Simulation summary

compound & symmetry & system & method & remark & result \\
\hline
YPd2Si & P63/mmc, no. 194 & - & r²SCAN+D3(BJ)-ATM & - & average DOS within approximately ±0.2 eV of the Fermi level 0.426 states/eV per atom \\
HfZr3VN5 & I4mm, no. 107 & - & r²SCAN & not the ground state & average DOS within approximately ±0.2 eV of the Fermi level 0.326 states/eV per atom; spin polarisation of the electronic states near the Fermi level 19.67 %; highest spin moment of any atom 1.979 Bohr magnetons \\
SrIn5 (10-10) & P6/mmm, no. 191 & 4.5 Å film & HSEsol & doubtful & average DOS within approximately ±0.2 eV of the Fermi level 0.502 states/eV per atom \\
Pd8Cu (110) & I4/mmm, no. 139 & 17.3 Å film & LDA & - & average DOS within approximately ±0.2 eV of the Fermi level 1.702 states/eV per atom \\